TaNbC [P3m1] was studied in SevenNet-l3i5 (machine-learned potential), where its ΔEf equals -0.58 eV/atom.
Mo3CrCN3 [Pm] (6 GPa) was studied in PBEsol, where its maximum distance from Mo to its first-shell neighbors equals 2.173 Å and its (V − V0)/V0 equals -1.543 %.